Formula, Space group, System, Method, Energy relative to the unstrained structure [meV/atom], Mean in-plane stress σ∥ (positive = tensile) [GPa]
Pt1 S2 Se2 Sn1, No. 164, (0001) in-plane biaxial strain of -1%, r2SCAN+rVV10, 2.323, -1.641